Computed values

Q: What does r²SCAN give for body-centered cubic titanium (remark: doubtful: the cell is unstable against strain in DFT)?
A: The elastic modulus C11 is 88.87 GPa, the elastic modulus C12 is 124.1 GPa and the elastic modulus C44 is 43.78 GPa.

Task: estimate the PBE result for NiFe in Pm-3m (remark: doubtful: the cell is unstable against strain in DFT).
Answer: elastic modulus C11 120.5 GPa, elastic modulus C12 200.2 GPa and elastic modulus C44 75.81 GPa

Task: estimate the MACE-MPA-0 (machine-learned potential) result for CuTlC₂O₆ in R-3.
Answer: elastic modulus C11 91.02 GPa, elastic modulus C12 101.3 GPa, elastic modulus C13 38.24 GPa, elastic modulus C33 75.28 GPa and elastic modulus C44 -2.06 GPa

Task: estimate the PBE result for Ni₂WSb in Fm-3m (remark: doubtful: the cell is unstable against strain in DFT).
Answer: elastic modulus C11 137.8 GPa, elastic modulus C12 193.0 GPa and elastic modulus C44 41.23 GPa